Simulation summary

intermetallic Ba5Ga2Bi (No. 140), (112) facet by r²SCAN -> work function 2.05 eV
bismuth osmium oxide (Bi6OsO12) (No. 2), (01-1) facet by r²SCAN -> work function 3.81 eV
NiNdSiN (No. 129), (111) facet, NM calculation by PBEsol -> work function 3.40 eV
titanium nitride (Ti3N2) (No. 167), (01-15) facet by PBEsol -> work function 3.29 eV
barium magnesium silicide (BaMg4Si2) (No. 65), (041) facet by r²SCAN -> work function 2.90 eV
bismuth nickel selenide (BiNiSe) (No. 198), (100) facet by r²SCAN -> work function 4.39 eV
intermetallic LiCu6 (No. 148), (21-31) facet by r²SCAN -> work function 4.37 eV
scandium oxide (Sc5O2) (No. 15), (112) facet by r²SCAN -> work function 3.24 eV
zirconium thallium oxide (Zr3TlO) (No. 63), (130) facet by r²SCAN -> work function 3.75 eV
tantalum cobalt boride (Ta2Co6B) (No. 225), (111) facet by r²SCAN -> work function 4.79 eV
intermetallic Hf2Zn3 (No. 63), (150) facet by r²SCAN -> work function 3.78 eV
thorium niobium silicide (ThNbSi3) (No. 194), (21-30) facet by r²SCAN -> work function 4.13 eV
iron aluminum boride (Fe3Al2B2) (No. 65), (101) facet by r²SCAN -> work function 4.75 eV
hafnium zirconium carbide (Hf2Zr2C3) (No. 12), (001) facet by r²SCAN -> work function 3.06 eV
intermetallic Ca5Ag3 (No. 140), (001) facet by r²SCAN -> work function 3.06 eV
zirconium lead nitride (Zr2PbN) (No. 194), (10-10) facet by r²SCAN -> work function 3.27 eV